First-principles data

[PBEsol+DMFT] tetragonal MoMnCo2 (P4/mmm, tetragonal), neutral Mn-site vacancy, supercell size: 32 atoms: largest long-lived d-shell local moment in the paramagnetic state = 1.351 μB, largest unscreened (instantaneous) d-shell local moment = 2.416 μB
[PBEsol+DMFT] Mo15Co (Pm-3m): largest long-lived d-shell local moment in the paramagnetic state = 0.954 μB, largest unscreened (instantaneous) d-shell local moment = 1.763 μB
[PBEsol+DMFT] monoclinic VSnSe4 (C2/m, monoclinic), 2D sheet, 2 ML: largest long-lived d-shell local moment in the paramagnetic state = 0.911 μB, largest unscreened (instantaneous) d-shell local moment = 1.997 μB, quasi-particle mass in units of the bare band mass = 1.814
[PBEsol+DMFT] trigonal Ti3Fe8Al (P3m1, trigonal): largest long-lived d-shell local moment in the paramagnetic state = 0.911 μB, largest unscreened (instantaneous) d-shell local moment = 2.000 μB
[PBEsol+DMFT] orthorhombic Co3Ag (Pmmn, orthorhombic): largest long-lived d-shell local moment in the paramagnetic state = 1.339 μB, largest unscreened (instantaneous) d-shell local moment = 1.766 μB, quasi-particle mass in units of the bare band mass = 4.119
[PBEsol+DMFT] cubic WMn2Si(110) (Fm-3m, cubic), d_slab = 8.1 Å: largest long-lived d-shell local moment in the paramagnetic state = 0.902 μB, largest unscreened (instantaneous) d-shell local moment = 2.144 μB, quasi-particle mass in units of the bare band mass = 1.698
[PBEsol+DMFT] CuAl2-type iron digermanide: largest long-lived d-shell local moment in the paramagnetic state = 0.918 μB, largest unscreened (instantaneous) d-shell local moment = 1.890 μB
[PBEsol+DMFT] NbFeCo4 (F-43m), neutral Fe-on-Nb antisite, 24-atom cell: largest long-lived d-shell local moment in the paramagnetic state = 2.548 μB, largest unscreened (instantaneous) d-shell local moment = 2.773 μB
[PBEsol+DMFT] tetragonal IrCoGa2 (P4/mmm, tetragonal): largest long-lived d-shell local moment in the paramagnetic state = 0.256 μB, largest unscreened (instantaneous) d-shell local moment = 1.380 μB
[PBEsol+DMFT] Y2CrAgC (P4/mmm): largest long-lived d-shell local moment in the paramagnetic state = 2.568 μB, largest unscreened (instantaneous) d-shell local moment = 3.009 μB
[PBEsol+DMFT] hexagonal Ta2Nb4VN7 (P-6m2, hexagonal): largest long-lived d-shell local moment in the paramagnetic state = 0.066 μB, largest unscreened (instantaneous) d-shell local moment = 1.687 μB
[PBEsol+DMFT] Sc3Fe8Ga (R3m), Pt substituting for Fe (site 2 of 4), 4.17% Pt: largest long-lived d-shell local moment in the paramagnetic state = 1.119 μB, largest unscreened (instantaneous) d-shell local moment = 2.053 μB